Simulation summary

At the AM05 level, TaGe (space group P2$_1$3) (remark: doubtful: it includes the strain energy of another functional's geometry) shows a formation energy of -0.4 eV/atom. According to GGA-PBEsol, WCrNi$_6$ (space group Pmm2) has a longest Cr bond length in the first coordination shell of 2.509 angstrom. At the PET-OMat-S (machine-learned potential) level, EuAg$_2$Ga$_2$ (space group I4/mmm) shows a lowest zone-center optical phonon frequency (negative if imaginary) of 58.27 cm⁻¹. According to PET-MAD-S 1.6 (machine-learned potential), Ni$_2$In (space group Pnma) (uniaxial strain ∥ [001]: +1.5%) has a strain energy of 1.405 meV/atom and a σ$_{uniaxial}$ (tensile > 0) of 2.172 GPa. According to r²SCAN, Co$_2$Al$_3$ (space group P$\bar{3}$m1) (ε$_{biax}$ = +1% in the (11$\bar{2}$0) plane) has a computed bandgap energy of 0.0 eV. At the GGA-PBEsol level, Li$_2$Ga$_2$Se$_3$Te (space group C2) shows an average volume per atom of 24 A^3/atom. According to DD-RSH-CAM, HfZr$_3$O$_8$ (space group I$\bar{4}$2m) has a computed min. direct gap of 6.844 eV and a median of the optical transition energies of 11.11 eV. At the HISS level, Hf$_2$CAs (space group P6$_3$/mmc) (ε$_{biax}$ = -1% in the (0001) plane) shows a density of electronic states g(E) within roughly 0.2 eV on either side of the Fermi level of 0.347 states/eV per atom, a strain energy of 2.958 meV/atom and a mean in-plane stress (negative in compression) of -3.160 GPa. At the HSE level, Co$_3$RuNi$_4$Si$_4$ (space group Cm) (remark: doubtful: the cells may be in different spin or electronic states, so their differences needn't come from the stated change) shows a density of electronic states g(E) within roughly 0.4 eV on either side of the Fermi level of 0.211 states/eV per atom. According to rVV10, C$_{11}$H$_{17}$NO$_3$ (space group P1) (uniaxial strain ∥ [001]: +0.75%) has a unit cell dimension a of 5.718 angstrom, a cell length b of 6.406 angstrom, a unit-cell edge length c of 8.397 angstrom, a mass density of 1.320 g/cm3, an average distance from each atom to its closest neighbor of 1.164 angstrom and a minimum first-shell coordination distance d$_{min}$ of H of 1.080 angstrom. At the TASK level, Sn$_3$Ge$_5$Se$_8$ (space group Cm) (Cm atomic arrangement with 75% mixed pairs) shows a computed min. direct gap of 1.533 eV. According to HSE, TiPt2CoGe2 (space group P-6m2) (remark: doubtful: it includes the strain energy of another functional's geometry) has a formation energy of -0.3 eV/atom. At the BEEF-vdW level, TaHf$_5$O$_{12}$ (space group C2/m) shows a density of electronic states g(E) within roughly 0.4 eV on either side of the Fermi level of 0.322 states/eV per atom. According to r²SCAN, CuAlF$_4$ (space group P$\bar{4}$3m) (at a pressure of 4 GPa) has an average volume per atom of 13 A^3/atom. According to r²SCAN, B8 aluminum monophosphide has a unit cell dimension a of 3.594 angstrom, a unit-cell edge length c of 5.717 angstrom, a mass density of 3.010 g/cm3, an average distance from each atom to its closest neighbor of 2.520 angstrom, a minimum first-shell coordination distance d$_{min}$ of P of 2.520 angstrom and a longest P bond length in the first coordination shell of 2.520 angstrom. Measurements on AlP (cubic, F-43m) find a density of 2.4 g/cm³ (300 K). At the PET-OMAD-S (machine-learned potential) level, GaSbAl$_4$N$_2$P$_4$ (space group Cm) shows a lowest zone-center optical phonon frequency (negative if imaginary) of 76.12 cm⁻¹. According to r²SCAN, V3Co (space group Pm-3n) (-2% uniaxial strain along [001]) has an average volume per atom of 12 A^3/atom. At the r²SCAN level, Nb$_3$CAs (space group Cmcm) shows a density of electronic states g(E) within roughly 0.2 eV on either side of the Fermi level of 0.502 states/eV per atom, a G$_{VRH}$ of 82.98 GPa, a Hill-averaged Young's modulus of 219.4 GPa, a ν (Hill average) of 0.322, a polycrystalline longitudinal sound velocity of 6.217 km/s and an aggregate shear-wave velocity V$_S$ of 3.186 km/s. According to rVV10, CH$_7$P$_7$O$_4$ (space group Pc) (at a pressure of 4.5 GPa) has an average volume per atom of 12 A^3/atom. According to HSE, YVIr$_2$Sb$_2$ (space group Pmn2$_1$) has a formation energy of -0.9 eV/atom. According to r²SCAN, WFe$_3$Ni$_4$ (space group I4/mmm) (at a pressure of 8 GPa) has a density of electronic states g(E) within roughly 0.2 eV on either side of the Fermi level of 0.588 states/eV per atom, a near-E$_F$ spin polarization of -6.86 % and a largest on-site spin moment of 2.877 Bohr magnetons. According to HISS, Gd$_3$Co$_2$Zn (space group P4/mmm) has a density of electronic states g(E) within roughly 0.2 eV on either side of the Fermi level of 0.556 states/eV per atom, a near-E$_F$ spin polarization of -3.98 % and a largest on-site spin moment of 6.988 Bohr magnetons. At the GGA-PBEsol level, Mo2Ta2S5Te3 (space group P3m1) (remark: doubtful) shows a density of electronic states g(E) within roughly 0.4 eV on either side of the Fermi level of 0.449 states/eV per atom. According to TASK, NaAlS$_2$ (space group R3m) has a directional harmonic mean hole mass ⟨1/m$_h$*⟩⁻¹ of 0.976 m_0.